DFT results

Within rev-vdW-DF2, iridium incorporated at one lattice site of the silicon plane that terminates the (112) surface of tetragonal WSi$_2$ (relaxed Ir position: off-site) (remark: metastable, as the impurity lies over 1 eV lower away from the site) is found to have an Ir height above the topmost atoms of the clean surface of -0.42 angstrom, an off-centre displacement of the iridium atom of 0.99 angstrom, a shortest Ir–Si distance of 2.29 angstrom, a shortest Ir–W distance of 2.59 angstrom, a QTAIM charge of Ir of -1.51 e and a largest shift in a host atom's position of 0.52 angstrom.